DFT (r2SCAN) predicts that Zr3Pd2CuAl3 [P-62m] has a Re(ε) at 633 nm of -0.40 and an ε2 at 633 nm of 26.
DFT (r2SCAN) predicts that YScIr [P6̄2m, No. 189] has a Re(ε) at 633 nm of 2.7 and an ε2 at 633 nm of 18.
DFT (r2SCAN) gives Cu₄Al₃ [R3̄, No. 148] a Re(ε) at 633 nm of -5.6 and an ε2 at 633 nm of 36.
DFT (r2SCAN) gives URh2B2C [I4/mmm] a Re(ε) at 633 nm of 1.9 and an ε2 at 633 nm of 26.